Computed values

V3PtRh4 in Amm2 by MACE-MPA-0 (machine-learned potential) -> polycrystalline shear modulus in the Voigt-Reuss-Hill approximation 89.15 GPa, polycrystalline Young's modulus (Hill) 235.6 GPa, highest Γ-point phonon frequency of the simulation cell 214.3 cm^-1, V3Rh5–V3Pt5 mixing energy (Amm2 endmembers as reference) -3.260 meV atom⁻¹, Hill-averaged Poisson ratio 0.322, polycrystalline longitudinal sound velocity 5.486 km s⁻¹
Co2PtTe6 in P-31m by PET-OMat-S (machine-learned potential) -> polycrystalline shear modulus in the Voigt-Reuss-Hill approximation 19.63 GPa, polycrystalline Young's modulus (Hill) 51.32 GPa, c11 106.1 GPa, c12 43.59 GPa, c13 28.78 GPa, c33 40.61 GPa
Au5Ag2 in C2/c by EAM (force field) -> polycrystalline shear modulus in the Voigt-Reuss-Hill approximation 31.78 GPa, polycrystalline Young's modulus (Hill) 88.96 GPa, Hill-averaged Poisson ratio 0.400, polycrystalline longitudinal sound velocity 3.361 km s⁻¹, transverse sound velocity vt of the polycrystalline aggregate 1.373 km s⁻¹, θD from elastic constants 180.3 K
InAl3As2P2 in Pmm2 by GFN1-xTB (tight binding) -> polycrystalline shear modulus in the Voigt-Reuss-Hill approximation 26.81 GPa, polycrystalline Young's modulus (Hill) 71.00 GPa, InAl3As4–InAl3P4 mixing energy (Pmm2 endmembers as reference) -23.40 meV atom⁻¹, Hill-averaged Poisson ratio 0.324, Vickers hardness (empirical model) 4.048 GPa, polycrystalline longitudinal sound velocity 5.246 km s⁻¹
Ti3Fe5RuSiGe2 in Cm by DFT (PBEsol) -> polycrystalline shear modulus in the Voigt-Reuss-Hill approximation 138.9 GPa, polycrystalline Young's modulus (Hill) 349.7 GPa, highest Γ-point phonon frequency of the simulation cell 380.2 cm^-1, Ti3Fe5RuSi3–Ti3Fe5RuGe3 mixing energy (Imm2 endmembers as reference) 1.576 meV atom⁻¹, Hill-averaged Poisson ratio 0.258, polycrystalline longitudinal sound velocity 7.236 km s⁻¹
HfAuIn in Cmcm by PET-OMAD-S (machine-learned potential) -> polycrystalline shear modulus in the Voigt-Reuss-Hill approximation 25.27 GPa, polycrystalline Young's modulus (Hill) 69.40 GPa, Hill-averaged Poisson ratio 0.373, polycrystalline longitudinal sound velocity 3.115 km s⁻¹, transverse sound velocity vt of the polycrystalline aggregate 1.401 km s⁻¹, θD from elastic constants 170.3 K
magnesium polonide (MgPo) in F-43m by r2SCAN meta-GGA -> polycrystalline shear modulus in the Voigt-Reuss-Hill approximation 11.46 GPa, polycrystalline Young's modulus (Hill) 30.74 GPa, c11 41.48 GPa, c12 27.60 GPa, c44 16.04 GPa, Hill-averaged Poisson ratio 0.341
MgCuP in F-43m by PET-OMat-S (machine-learned potential) -> polycrystalline shear modulus in the Voigt-Reuss-Hill approximation 41.08 GPa, polycrystalline Young's modulus (Hill) 104.9 GPa, c11 132.6 GPa, c12 51.44 GPa, c44 41.41 GPa, Hill-averaged Poisson ratio 0.277
In9GaPb2 in Pmmm by PET-OMAD-S (machine-learned potential) (remark: doubtful: it relaxed to a cell whose proportions differ from the given one's by over 8%) -> polycrystalline shear modulus in the Voigt-Reuss-Hill approximation 5.19 GPa, polycrystalline Young's modulus (Hill) 14.93 GPa, highest Γ-point phonon frequency of the simulation cell 109.5 cm^-1, Hill-averaged Poisson ratio 0.440, polycrystalline longitudinal sound velocity 2.445 km s⁻¹, transverse sound velocity vt of the polycrystalline aggregate 0.800 km s⁻¹
Ta3Nb4CN6 in I4mm by MACE-MPA-0 (machine-learned potential) -> polycrystalline shear modulus in the Voigt-Reuss-Hill approximation 96.87 GPa, polycrystalline Young's modulus (Hill) 262.8 GPa, c11 471.5 GPa, c12 340.1 GPa, c13 221.5 GPa, c33 342.1 GPa
Ti2IrRh5 in I4/mmm by PET-MAD-S 1.6 (machine-learned potential) -> polycrystalline shear modulus in the Voigt-Reuss-Hill approximation 128.2 GPa, polycrystalline Young's modulus (Hill) 322.6 GPa, highest Γ-point phonon frequency of the simulation cell 265.7 cm^-1, TiIr3–TiRh3 mixing energy (Pm-3m endmembers as reference) -4.518 meV atom⁻¹, Hill-averaged Poisson ratio 0.258, polycrystalline longitudinal sound velocity 5.761 km s⁻¹
LaPtPdAl2 in P4/nmm by PET-MAD-S 1.6 (machine-learned potential) -> polycrystalline shear modulus in the Voigt-Reuss-Hill approximation 18.74 GPa, polycrystalline Young's modulus (Hill) 52.86 GPa, c11 137.4 GPa, c12 59.87 GPa, c13 88.88 GPa, c33 138.4 GPa